First-principles data

formula; space group; system; theory; remark; result
gaseous TaHCl3⁻; -; triplet, anion of: trichlorohydridotantalum; B2GP-PLYP-D3(BJ)//ωB97X-D3(BJ); the singlet is spin-contaminated, so the true gap is probably about twice this; ΔE_elec(singlet − triplet) 0.29 eV
polar orthorhombic (Pca21) ZrO2 with Si on 6.25% of the cation sites, with the dopants filling adjacent cation planes in turn, normal to the polar phase's b axis; -; stress-free, Zr30Si2O64 cell, single domain, axis 1 the long one and 3 along the polarization as counted from fluorite; HSE06; not checked against measurements; "piezoelectric strain coefficient d33 -4.2 pm/V; piezoelectric strain coefficient d31 -5.7 pm/V; piezoelectric strain coefficient d32 -0.9 pm/V; piezoelectric strain coefficient d15 -7.6 pm/V; piezoelectric strain coefficient d24 16.5 pm/V; thin-film piezoelectric coefficient d33,f along c, substrate-clamped -5.77 pm/V"
the reaction MoO2Br2(g) + 5 SiH3N(CH3)2(g) → MoSi2(s) + 5 CH3NCH2(g) + SiBr2(g) + 2 SiO(g) + 10 H2(g); -; -; ωB97M-V with measured sublimation enthalpies and rev-vdW-DF2's formation energy of the solid; this method missed its lab check; Δ_rH(298 K) 6.74 eV
the reaction MoOCl4* → MoCl4* + O* on Mo(110) precovered with 5.3 Cl per nm²; -; 1.12 nm² cell; optB88-vdW//rev-vdW-DF2; "the same calculation in rev-vdW-DF2 missed its lab check on clean surfaces' barriers; the saddle has no imaginary mode on a rigid slab; the layer rearranges into a higher form than its reference, and a lower one may exist; the barrier may be too low, as DFT didn't follow the whole path"; "TS energy vs. gas-phase reactant -4.03 eV; change in transition-state energy from the clean surface, with both energies relative to the gas 1.83 eV"
aqueous cleavage of the Si-N bond of Si(NH2)2(OH)-NHSiH3 (a cluster model of silicon nitride) by HO2⁻ (keeping its O-O bond); -; plus 3 explicit H2O, etchant conc. 1 M, proceeding associatively; LC-ωPBE-D3(BJ)/SMD//B3LYP-D4; "this method missed its lab check; ωB97M-V's Si-N barriers are far below those from measured etch rates"; "ΔG‡(25 °C, largest rise from reactants or any earlier minimum) 49.6 kJ mol⁻¹; log10 of the Eyring rate constant per bond (s⁻¹) at 25 °C and 1 M etchant 4.1"
zinc blende BP; -; La substitutional on B (La_B), neutral, La relaxed off-center; HSE06 (partly with r2SCAN force constants) + T-matrix and Boltzmann transport; "the same calculation in r2SCAN missed its lab check; from a small supercell, whose images affect the defect strongly; rough, as an atom is too loosely held to be harmonic; the force constants are rough"; "defect concentration n_d that lowers κ_L by 10% at room temperature 1.2e+18 cm⁻³; defect concentration n_d that lowers κ_L by 50% at room temperature 1.6e+19 cm⁻³"
polar o-ZrO2 co-doped on the cation sublattice with Al (6.25%) and Ta (6.25%); -; Zr28Al2Ta2O64 SQS (one configuration), (001) film, in-plane strain 0% biaxial, single domain, long axis labelled 1, polarization axis labelled 3 with its sense taken from the fluorite parent; PBEsol; not checked against measurements; "stiffness coefficient C44 78 GPa; stiffness coefficient C55 69 GPa; stiffness coefficient C66 108 GPa"
reaction CH3N(CH3)CHCN(CH3)CH3* + O* → CH3N(CH2)CHCN(CH3)CH3* + OH* on the Co(0001) surface; -; -; rev-vdW-DF2; this method missed its lab check; E_a relative to separately adsorbed reactants 1.29 eV
reactant complex (RC) for MoOF4 + Si(NH2)4 → Mo(NHSi(NH2)3)(OH)F4 (gas phase); -; "singlet; second reactant: a molecular model of an amino group; surface modeled: silicon nitride"; ωB97M-V//ωB97X-D3(BJ); not checked against measurements; enthalpy change from the free reactants at 298 K -67.4 kJ mol⁻¹
clean monoclinic HfO2(-111) surface; -; F atom (bonded to Hf of the surface) of reacted MoF6 (split into F5Mo (on Hf and O) and F (on Hf)), 0.76 nm⁻² coverage; r2SCAN+rVV10; other products may be lower; "interatomic distance of the F-Hf bond (adsorbate to substrate) 2.03 Å; height along the surface normal, measured from the adsorbate-free slab's topmost heavy atom 0.3 Å"
Si(100)-(2×1):H,NH2 with one of each on every dimer and all NH2 along the same edge of the row; -; "Cl atom (bonded to Si; Cl-Si 2.08 Å) of intact adsorbed SiH2Cl2, 0.85 nm⁻² coverage"; r2SCAN ΔSCF on r2SCAN+rVV10 geometries; "not checked against measurements; at best metastable, as a reacted form is lower"; "chemical shift ΔE_b of the chlorine 2p3/2 binding energy relative to chlorine bonded to silicon in SiH2Cl2 vapour -2.65 eV; Cl 2p3/2 BE shift, initial-state part (reference: Cl bonded to Si in gas-phase SiH2Cl2) -1.08 eV; final-state component ΔE_final of the Cl 2p3/2 shift from Cl bonded to Si in SiH2Cl2 gas -1.57 eV"
subsurface Cl interstitial in Cu(111); -; 2.0 × 10¹⁴ Cl atoms/cm², most stable position in the 2.15–4.3 Å depth range; RPBE on rescaled rev-vdW-DF2 geometries; "the same calculation in rev-vdW-DF2 missed its lab check on pure metals; a whole plane shifted sideways, so it may depend on the slab's size; metastable, as a structure with a displaced host atom lies lower"; "absorption energy of chlorine with respect to gaseous HCl minus half a molecule of H2 (negative values are exothermic) 3.92 eV; relative energy vs. surface Cl 4.66 eV"
am-Ga2O3; -; "O atom (bonded to 3 Ga; 3.55 Å from the defect) at interstitial H (charge -1; as H on metal; nearest metals Ga at 1.6 Å, Ga at 2.3 Å, Ga at 2.6 Å, Ga at 2.7 Å and Ga at 3.1 Å)"; r²SCAN; "not checked against measurements; a learned potential made the glass; usually not the lowest form at this charge; includes a lasting rearrangement of the glass; without the cell's charged background, about 0.2 eV higher per unit of positive charge; with the core hole its sign may differ"; "O 1s binding energy shift in the initial-state approximation, relative to the O mean in the pristine film 0.31 eV; O 1s binding energy shift in the initial-state approximation, relative to the same atom without the defect -0.04 eV"
bare, unpassivated NiSi(010) (space group No. 62, Pnma setting, b shortest); -; "surface Si atom (bonded to 4 Ni and Si, and to Sn of the adsorbate; level with the adsorbate-free surface's top heavy atom) beside intact adsorbed SnCl4, 0.89 nm⁻² coverage"; r2SCAN ΔSCF on r2SCAN+rVV10 geometries; "its lab check passed, but had no case like this; the thin slab distorts; the surface is metastable, as it has a lower form; partly dissociated, with a bond stretched by over 18%; at best metastable, as a reacted form is lower"; "Fermi-referenced Si 2p3/2 XPS binding energy calibrated to a single measured peak 99.45 eV; Si 2p3/2 chemical shift referenced to the substrate's own Si 2p3/2 line -0.12 eV; Si 2p3/2 BE shift from the substrate line (initial-state part only) -0.03 eV; Si 2p3/2 XPS shift due to final-state effects, measured from the substrate's own peak -0.09 eV"
surface decomposition of SiI2* to SiI* + I* on the Si termination of Mo3Si(110); -; -; RPBE//rev-vdW-DF2; no saddle, and the path may rise further; "barrier along the proposed path, relative to the adsorbed reactant 0.04 eV; peak energy of the proposed reaction pathway with respect to the gaseous reactant -1.78 eV"
diamond-cubic Ge; -; Ni on a lattice site (Ni_Ge), total magnetic moment 1 μB for q = -1 and 2 μB for q = -2; HSE06; "the spin is unsure; from an extrapolated curve; such barriers missed their lab check, and real ones can be far lower"; classical activation energy for hole capture at charge -2, from the CC diagram 0.45 eV
(001)-oriented polar orthorhombic Hf0.5Zr0.5O2 (space group Pca2_1) between short-circuited titanium-terminated TiN(111) electrodes; -; 10 cation monolayers, chemically ordered, rocksalt TiN epitaxially strained to the ferroelectric, atomically sharp interfaces, monodomain, P referenced to the Fm-3m fluorite phase; PBEsol on r2SCAN+rVV10 geometries; "the same calculation in r2SCAN+rVV10 missed its lab check; includes any change in the interface's bonding"; Φ_n(P away from electrode) − Φ_n(P toward electrode) 0.30 eV
Pca2₁ ZrO2 with 6.25% Ce on the cation sites; -; Zr30Ce2O64 SQS (one configuration), (001) film, in-plane strain -3% biaxial, single domain, long axis labelled 1, polarization axis labelled 3 with its sense taken from the fluorite parent; r²SCAN; not checked against measurements; "stiffness coefficient C44 89 GPa; stiffness coefficient C55 96 GPa; stiffness coefficient C66 144 GPa"
amorphous In-Ga-Zn oxide (In:Ga:Zn = 3:1:2); -; "O atom (bonded to 2 In, 1 Ga and 1 Zn; to 1 In, 1 Ga and 1 Zn without the defect; 3.01 Å from the defect) at an O vacancy holding two H (charge 0; as two H on metals; the missing O was bonded to 1 In, 1 Ga and 2 Zn; nearest metals Zn at 1.9 Å, Ga at 1.9 Å, Zn at 2.2 Å, In at 2.8 Å and Ga at 3.4 Å)"; HSE06 on r2SCAN geometries; "such values missed their lab check; a learned potential made the glass"; NQCC C_Q for ¹⁷O 4.74 MHz
amorphous InGaZnO4 of low density (5.53 g/cm³); -; "Zn atom (bonded to 4 O; 3.84 Å from the defect) at interstitial H (charge -1; as H on metal; nearest metals Ga at 1.7 Å, Zn at 1.8 Å, Zn at 2.1 Å, Zn at 3.3 Å and Ga at 3.7 Å)"; r²SCAN; "such values missed their lab check; a learned potential made the glass; usually not the lowest form at this charge; includes a lasting rearrangement of the glass"; "C_Q(⁶⁷Zn) -26.4 MHz; asymmetry parameter of the nuclear quadrupole interaction 0.55"
amorphous indium-gallium oxide (1:5 In:Ga); -; "O atom (bonded to 3 Ga; 3.18 Å from the defect) at an O vacancy holding one H (charge -1; as H on metal; the missing O was bonded to 3 Ga; nearest metals Ga at 2.1 Å, Ga at 2.2 Å, Ga at 2.3 Å, Ga at 3.1 Å and Ga at 3.7 Å)"; r²SCAN; "not checked against measurements; a learned potential made the glass; metals trap two of the electrons, and in HSE06 such forms are almost never as stable as charge +1; includes a lasting rearrangement of the glass; without the cell's charged background, about 0.2 eV higher per unit of positive charge; with the core hole its sign may differ"; "O 1s binding energy shift in the initial-state approximation, relative to the O mean in the pristine film 0.11 eV; O 1s binding energy shift in the initial-state approximation, relative to the same atom without the defect 0.05 eV"
sublimation 1/2 Zn2(C5H11N2)4(s) → ZnC10H22N4(g) (C5H11N2 has SMILES C=C(C)[N-]N(C)C); -; molecular lattice, space group P21, primitive-cell Z = 2; r2SCAN-D4//rev-vdW-DF2; the same calculation in rev-vdW-DF2 missed its lab check on differences between like compounds; "electronic sublimation energy (no vibrational corrections) 149.2 kJ mol⁻¹; approximate solid-to-gas enthalpy change at 298 K (static energy change − 2RT) 144.2 kJ mol⁻¹"
Al5W; P6322; 0.2 at% Al above stoichiometry; PBEsol + dilute-defect thermodynamics; "the same calculation in r2SCAN missed its lab check on diffusion in compounds; a lower path may exist; may depend on the cell's size"; in-plane (basal) effective diffusion activation energy for interstitial W at 300 °C, sum of formation and migration energies 8.16 eV
amorphous In-Ga-Zn-O (In:Ga:Zn = 1:1:2); -; "Ga atom (neighbours O at 1.82, 1.83, 1.85 and 1.91 Å; nearest metal Ga at 2.91 Å; 2.4 Å from the defect) at interstitial H (charge +1; as a hydroxyl; nearest metals Ga at 2.4 Å, Ga at 2.6 Å, In at 2.8 Å, Zn at 3.1 Å and In at 3.3 Å)"; HSE06 on r2SCAN geometries; "such values missed their lab check; a learned potential made the glass"; "⁷¹Ga C_Q 18.1 MHz; asymmetry parameter of the nuclear quadrupole interaction 0.07"